Calculated properties

According to HSE06, the (110) surface of rock-salt SrS [Fm-3m] (6.3 Å film) has an ionization potential of 4.29 eV.
At the r²SCAN level, the (001) surface plane of orthorhombic NiPt6Mn2 [Fmmm] (11.6 Å film) (remark: not the ground state) shows an average DOS within approximately ±0.2 eV of the Fermi level of 0.759 states/eV per atom, a spin polarization near E_F of -7.07 % and a highest spin moment of any atom of 4.276 μ_B.
At the PBEsol level, a neutral hafnium-site vacancy (site 1 of 2) in tetragonal Ir12TiHf3 [P4/mmm] (32-atom cell) shows an average DOS within approximately ±0.4 eV of the Fermi level of 0.815 states/eV per atom.
According to PBEsol, cubic FeCrVSi [F-43m] has an average DOS within approximately ±0.4 eV of the Fermi level of 0.837 states/eV per atom, a spin polarization near E_F of -38.52 % and a highest spin moment of any atom of 0.677 μ_B.
At the HSE06 level, silicon on the aluminum site in cubic AlPtNb6 [Pm-3] (1 in 4) shows an average DOS within approximately ±0.4 eV of the Fermi level of 0.887 states/eV per atom.
According to LDA, As substituting for Sn in Mn3Sn [P63/mmc] (1 in 6) has an average DOS within approximately ±0.4 eV of the Fermi level of 1.181 states/eV per atom, a spin polarization near E_F of 19.91 %, a total spin magnetic moment of the cell of 31.3 μ_B and a highest spin moment of any atom of 1.919 μ_B.
At the HSE06 level, cubic TaScCaBaO6 [F-43m] shows a calculated band gap of 4.71 eV.
According to r2SCAN0, bismuth on the calcium site in tetragonal PdCaF4 [I4/mcm] (1 in 4) has a calculated E_gap (HOMO-LUMO) of 0.032 eV, a total spin magnetic moment of the cell of 1 μ_B and a highest spin moment of any atom of 0.432 μ_B.
According to PBEsol, rhenium on the molybdenum site (12-fold site) in monoclinic Al8Mo3 [C2/m] (1 in 9) has an average DOS within approximately ±0.4 eV of the Fermi level of 0.249 states/eV per atom.
At the r²SCAN level, a neutral Na vacancy (site 2 of 2) in Na3Sr2CaSb2Bi [Amm2] (36-atom cell) (remark: doubtful) shows a total spin magnetic moment of the cell of 0.223 μ_B and a highest spin moment of any atom of 0.085 μ_B.
According to PBEsol, neutral interstitial carbon in tetragonal Al10Cu2MoW3 [P4/mmm] (32-atom cell, from the pure elements) has an E_f of 0.93 eV.
According to HSE06, gadolinium on the tungsten site in wolframite WNiO4 (1 in 4) (remark: not the ground state) has a calculated widest gap in the density of states around E_F of 0.911 eV, a calculated E_gap (HOMO-LUMO) of 0.911 eV and a highest spin moment of any atom of 6.823 μ_B. Experimentally, undoped WNiO4 (wolframite, P2/c) has a band gap of 2.97 eV.
According to r²SCAN, bromine on the fluorine site in orthorhombic LaSF [Pnma] (1 in 8) has a unit cell dimension a of 7.007 Å, a unit-cell parameter b of 4.286 Å, a lattice parameter c of 9.224 Å, a ⟨d_NN⟩ (dopant site, 3-fold coordination) of 3.032 Å and a volumetric strain based on volume per atom of 1.859 %.
At the r²SCAN level, bromine on the sulfur site in tetragonal PdS (1 in 16) shows a ΔE_sub of 0.80 eV.
According to BEEF-vdW, orthorhombic VTaO5 [Pnma] has a calculated widest gap in the density of states around E_F of 2.155 eV and a calculated E_gap (HOMO-LUMO) of 2.155 eV.
According to PET-OMat-S (machine-learned potential), the (010) surface of CrFe2Rh3 [Cmmm] (11.2 Å film) has a surface energy per unit area of 2.33 J m⁻².
According to HSE06, the (100) surface plane of orthorhombic Zr2Hf2CN [Cmmm] (15.1 Å film) has a vacuum work function of 3.44 eV.
At the r2SCAN+rVV10 level, niobium on the sulfur site in tavorite-type FeLiSO4F (1 in 4) (remark: doubtful: it includes the strain energy of another functional's geometry) shows a ΔE_sub of -4.07 eV.
At the LDA level, the (001) surface of Ta4Mo [I4/mmm] (8.2 Å film) shows a vacuum work function of 3.33 eV.
At the SevenNet-l3i5 (machine-learned potential) level, rhombohedral Ni2ZrCaSb2 [R3m] (remark: without LO-TO splitting) shows a highest-frequency Γ mode without LO–TO splitting of 222 cm^-1.
According to HSE06, the (101) surface plane of tetragonal SnHg2Rb2I4 [I4/mmm] (18.8 Å film) has an electron affinity (EA) of 4.00 eV.
At the rVV10 level, mercury on the indium site in Bi2Te3-type In2Te3 (1 in 14) shows a ΔE_sub of 0.80 eV.
At the mBEEF level, the (010) surface plane of orthorhombic Ge3Si [Pmm2] (19.5 Å film, hydrogen-capped) shows a calculated lowest direct band-gap energy E_dir of 0.717 eV.
At the MACE-MPA-0+D3(BJ) (machine-learned potential) level, cubic SrBaSi [F-43m] shows an average volume per atom of 36.7 Å³/atom.
According to r²SCAN, hexagonal Ni2Fe [P-62m] has a unit cell dimension a of 6.836 Å and a lattice parameter c of 2.448 Å.
At the LDA level, a neutral iron-site vacancy in tetragonal FeBaP [P4/nmm] (24-atom cell, from the pure elements) (remark: doubtful: it includes the strain energy of another functional's geometry) shows an E_f of 1.99 eV.
At the r2SCAN+SOC level, KTlI2 [R-3m] (remark: doubtful: it includes the strain energy of another functional's geometry) shows an E_f of -1.30 eV atom⁻¹.
According to HISS, a 2D slab of trigonal Al2Mg2S2Se3 [P-3m1] (2 layers) has an ionization potential of 5.59 eV.
At the HSE06 level, the (10-10) surface plane of hexagonal VCsI3 [P63/mmc] (20.7 Å film) (remark: not the ground state) shows an electron affinity (EA) of 1.70 eV.
At the vdW-DF2 level, trigonal Au2Pt [P-3m1] (remark: doubtful: it includes the strain energy of another functional's geometry) shows an E_f of 0.20 eV atom⁻¹.
According to PBEsol, a neutral Hf-on-Ag antisite in Hf5AgSn3 [P63/mcm] (36-atom cell, from the pure elements) has an E_f of 1.02 eV.
At the r2SCAN+D4 level, a 2D slab of Sb2SeS2 shows a m_e* of 0.20 m_e.